Calculated properties

According to r2SCAN0, Mn2P2S3Se3 [R3, no. 146] has a calculated energy gap of 3.27 eV.

According to WC, InGaN2 [R3m, no. 160] has a cell volume per atom of 13.7 Å³/atom.